[r²SCAN] potassium metaphosphate (space group P2_1/c), gap: HSE06, wavelength: 589, thickness: 500: calculated Kane energy of the transition across the least direct gap = 0.00 eV